Q: What does GGA-PBEsol give for monoclinic BaIn2Te2Se2 [No. 5]?
A: The mean clamped-ion dielectric constant is 8.153 and the orientationally averaged refractive index in the long-wavelength limit is 2.855.

Q: What does r²SCAN give for cubic perovskite CsMgCl3?
A: The mean clamped-ion dielectric constant is 2.858, the orientationally averaged refractive index in the long-wavelength limit is 1.690 and the birefringence Δn (ne − no) is 0.000.

Task: estimate the r²SCAN result for rhombohedral Y3AlSb4 [No. 160] (remark: doubtful).
Answer: mean clamped-ion dielectric constant 8.362 and orientationally averaged refractive index in the long-wavelength limit 2.892

Q: What does GGA-PBEsol give for tetragonal Ga2Te5 [No. 87] (+2.4% shear strain between [001] and [110]) (remark: doubtful)?
A: The mean clamped-ion dielectric constant is 17.19 and the orientationally averaged refractive index in the long-wavelength limit is 4.146.